First-principles data

* trigonal TiMoS2Te2 in P3m1, neutral Ti antisite on the Mo site, supercell size: 24 atoms: DFT (LDA) electronic density of states near the Fermi level (within about 0.4 eV) 0.662 states/eV per atom
* trigonal ordered InSe0.5S0.5 in P3m1, sheet, 3L: PBE+D3(BJ) (remark: doubtful) ionization energy 5.8 eV